Simulation summary

* diffusion of the N vacancy along the Σ13 (320)[001] symmetric tilt grain boundary in rock-salt TiN: RPBE (remark: not checked against measurements) segregation energy of the defect from the TiN lattice interior (negative = trapped at the boundary) -0.23 eV